With r2SCAN+rVV10, we obtain for (cyclopentadienyl)tris(dimethylamido)hafnium adsorbed on a full inhibitor layer of benzenethiol (bound by PhSH → C6H5S* + ½ H2; 1.9 per nm²) on bare Ru(0001) surface (1.57 nm² supercell) a closest H···H contact between the adsorbed molecule and the inhibitor layer of 2.05 angstrom, a Δz of the precursor's Hf from the undisturbed layer's top heavy atom, positive above it of 4.1 angstrom and a net charge of the adsorbed molecule by Bader charge analysis of 0.00 e.
Calculations on the reaction [C5HF6O2]* + Mo(CO)6 → [C5HF6O2]Mo(CO)5* + CO at a full inhibitor layer of hexafluoroacetylacetone (enol) (bound by Hhfac → C5HO2F6* + ½ H2; 2.8 per nm²) on clean TiN(100) (1.78 nm² supercell) with rev-vdW-DF2//r2SCAN+rVV10 (remark: not checked against measurements; from a constrained structure, not a true saddle; its electronic state is in doubt) yield an activation barrier from the adsorbed state of 5.29 eV.
With transition-state theory on r2SCAN+rVV10, we obtain for the reaction MoO2Cl2 → MoO2Cl2 (which only trades Cl with the surface, and is left with no bond to it) on Cu(100), with half a layer of Cl in fourfold hollows (c(2×2)) (1.01 nm² cell, gas at 10 Pa) (remark: this method missed its lab check on sticking probabilities; a higher saddle may lie on the way; the saddle may be that of another motion) a kB T² d ln k/dT for the reaction from the adsorbed state at 250 °C of 0.62 eV, a log10 of the pre-exponential factor for the reaction from the adsorbed state in s⁻¹ at 250 °C of 11.5, a log10 k_fwd (k_fwd in s⁻¹, adsorbed reactant) at 250 °C of 5.6 and a log10 of the one-way (forward) rate per site in s⁻¹ at 250 °C, with no reverse reaction of -3.5.
Calculations on the reaction MoCl5 → MoCl4* + Cl* at a full inhibitor layer of (dimethylamino)trimethylsilane (bound by SiMe3(NMe2) → SiC3H9* + C2H6N*; 1.2 per nm²) on W(110)-(2×1)-O (0.5 ML, threefold hollow sites) (1.70 nm² periodic slab, gas held at 10 Pa) with transition-state theory on optB88-vdW//r2SCAN+rVV10 (remark: not checked against measurements; its electronic state is in doubt; the product can fall back, so it assumes a further step that takes 1 s; with estimated vibrations) yield a log10 of the net rate per site in s⁻¹ at 250 °C, ignoring competing reactions of 4.1, a log10 of the net rate per site in s⁻¹ at 400 °C, ignoring competing reactions of 2.0 and a log10 of the net rate per site in s⁻¹ at 550 °C, ignoring competing reactions of -0.9.
With optB88-vdW//r2SCAN+rVV10, we obtain for the reaction AlMe2(OiPr) → AlMe(OiPr)* + Me* (AlMe2(OiPr) = isopropoxodimethylaluminium) on disordered RuO₂ adlayer on Ru(0001) with surface OH coverage of 3.8 per nm² (model of native RuOx on Ru) (1.57 nm² supercell) (remark: r2SCAN+rVV10 missed its lab check on barriers; a higher saddle may lie on the way; a structure isn't fully relaxed; its electronic state is in doubt; one patch of a glass that a learned potential made; the reference surface relaxed to a lower form) an apparent barrier (transition state vs. separated reactants) of -2.82 eV.
Calculations on the reaction C4H9S* → C4H8 + S* + H* at a full inhibitor layer of butanethiol (bound by BuSH + OH* → C4H9S* + H2O; 3.8 per nm²) on m-HfO₂(1̄11) with surface hydroxyls present as bridging OH (2.3 nm⁻²) and terminal OH (2.3 nm⁻²) (1.31 nm² supercell) with r2SCAN+rVV10 yield a d(H–O) of the new bond in the product of 1.00 angstrom.
With transition-state theory on HSE06-D3(BJ)//r2SCAN+rVV10, we obtain for MoO2Cl2 adsorbed on a full inhibitor layer of octylphosphonic acid (bound by OctPO3H2 + NH2* → PC8H18O3* + NH3; 4.3 per nm²), less one molecule per cell, on a-Si₃N₄ with 4.3 NH₂/nm² and 4.3 NH/nm² (1.16 nm² supercell) (remark: not checked against measurements; one patch of a glass that a learned potential made; the reference layer relaxed to a lower form; the slab has a lower form; with estimated vibrations) a decadic logarithm of the molecular desorption rate constant in s⁻¹ at 250 °C of 11.9 and a decadic logarithm of the molecular desorption rate constant in s⁻¹ at 400 °C of 12.9.
With transition-state theory on r2SCAN+rVV10, we obtain for the reaction SiCl4 → SiCl3* + Cl* on bare Ge(100), with buckled dimers (p(2×2)) (1.28 nm² cell, gas at 10 Pa) (remark: this method missed its lab check on sticking probabilities; a lower path may exist) a log10 of the pre-exponential factor for the reaction from the adsorbed state in s⁻¹ at 250 °C of 11.9, a log10 k_fwd (k_fwd in s⁻¹, adsorbed reactant) at 250 °C of 7.7, a decadic logarithm of the reverse reaction rate constant, k in s⁻¹, at 250 °C of -4.2 and a decadic logarithm of the reaction probability per incident molecule at 250 °C of -4.7.